Calculations on Cl_O in low-density a-InGaZnO4 (5.53 g/cm³) (at an O site originally bonded to Ga at 1.81 Å, Ga at 1.90 Å, In at 2.14 Å) with DFT-HSE06 (remark: a learned potential made the glass; not checked against measurements; one site in one model; the ion has left its site, so it's more like an interstitial near a neutral vacancy) yield a transition level below conduction band (+1/-1) of -0.44 eV.